Simulation summary

ordered Cs1.75Na1.25CeF6 in Cm | r2SCAN+U | ΔEf -3.54 eV/atom
Ba2SiS4 (barium thiosilicate) in Ama2 | DFT-r2SCAN | ΔEf -1.83 eV/atom
Mg2NiH6 in Fm-3m | DFT-PBE | ΔEf -0.08 eV/atom
CaMg2Sb2 in P-3m1 | r2SCAN+rVV10 | ΔEf -0.88 eV/atom
tephroite (manganese orthosilicate) | DFT-r2SCAN | ΔEf -2.42 eV/atom [experimental value: formation enthalpy -1730.5 kJ/mol, or -2.5622 eV/atom (298 K)]
Cu2Sb-type MnZnSb | r2SCAN+rVV10 | ΔEf -0.13 eV/atom
CsVCl3 in P63/mmc | r2SCAN+U | ΔEf -1.96 eV/atom
ZnSi3C2N2 in P-4m2 | r2SCAN+rVV10 | ΔEf -0.61 eV/atom
Ba2CoNbO6 in I4/mmm | r2SCAN+U | ΔEf -2.76 eV/atom
Mn3TiO2N2 in Pmn2_1 | r2SCAN+rVV10 | ΔEf -1.60 eV/atom
K2MnTe2 in Ibam | DFT-PBE | ΔEf -0.79 eV/atom
BaFeTeO6 in C2/c | r2SCAN+U | ΔEf -1.82 eV/atom
Ca2MgSe3 in I4/mmm | HSEsol | ΔEf -1.94 eV/atom
LiNi2N in P4/mbm | DFT-r2SCAN | ΔEf -0.17 eV/atom
Re2SiC2 in I4/mmm | DFT-r2SCAN | ΔEf 0.57 eV/atom
ScBe2 in P6/mmm | DFT-PBE | ΔEf -0.04 eV/atom
K2RuCl6 (potassium hexachlororuthenate(IV)) in I4/mmm | r2SCAN+rVV10 | ΔEf -1.54 eV/atom
NaLa2SbO6 in P2_1/c | DFT-PBE | ΔEf -2.55 eV/atom
LiFePO4 in Cmcm | r2SCAN+U | ΔEf -2.35 eV/atom [experimental value: LiFePO4 (triphylite, Pnma): formation enthalpy -1616 kJ/mol (298 K)]
PtPoI8 in C2 | r2SCAN+rVV10 | ΔEf -0.17 eV/atom
Ti4Nb3Sn in Im-3m | DFT-PBE | ΔEf -0.07 eV/atom
Pd3Bi in Cmcm | DFT-r2SCAN | ΔEf -0.23 eV/atom
Hf2Ni in I4/mcm | DFT-PBE | ΔEf -0.33 eV/atom
Lu2MgS4 in Fd-3m | DFT-HSE06 | ΔEf -2.08 eV/atom
NiBe2B2 in P4/mbm | DFT-PBE | ΔEf -0.07 eV/atom
GdAu4In in F-43m | DFT-r2SCAN | ΔEf -0.46 eV/atom
Li2PtTe in F-43m | r2SCAN+rVV10 | ΔEf -0.66 eV/atom
KPbCrF6 in F-43m | r2SCAN+U | ΔEf -2.89 eV/atom
LaHCl2 in P6_3/mmc | DFT-HSE06 | ΔEf -2.02 eV/atom
Hf6Co8Ir8Si7 in Fm-3m | DFT-r2SCAN | ΔEf -0.77 eV/atom
CoWCl5 in C222_1 | r2SCAN+U+rVV10 | ΔEf -0.97 eV/atom
AgNiF4 in P2_1/c | r2SCAN+rVV10 | ΔEf -1.82 eV/atom